We ran rev-vdW-DF2 on an ordered monolayer of the thiol C18H38S (R-SH → RS* + ½ H2, R = octadecyl) on (110) face of bare niobium (remark: not checked against measurements; a small difference, which magnifies errors) and found that its differential reaction energy per molecule from 3.72 to 4.34 molecules/nm² (negative = favorable) is -4.3 eV and its differential reaction energy per molecule from 4.34 to 5.21 molecules/nm² (negative = favorable) is -3.1 eV.
We ran optB88-vdW on rev-vdW-DF2 geometries on an ordered monolayer of the thiol C8H18S (R-SH → RS* + ½ H2, R = octyl) on bare CoSi2(111), ending in a Si-Co-Si trilayer (remark: not checked against measurements; a small difference, which magnifies errors) and found that its differential reaction energy per molecule from 3.28 to 4.10 molecules/nm² (negative = favorable) is -1.5 eV and its differential reaction energy per molecule from 4.10 to 5.47 molecules/nm² (negative = favorable) is 0.7 eV.